{"formula": "ScIn2N3", "sg": "No. 44", "xc": "AM05", "hole effective mass (harmonic mean over directions) [mₑ]": 1.101}